Cu2Co (P-3m1) / DFT (PBEsol) / formation energy 0.2 eV/atom
LuRu<sub>2</sub>Ga<sub>2</sub>B (P4/mmm) / DFT-LDA / formation energy -0.5 eV/atom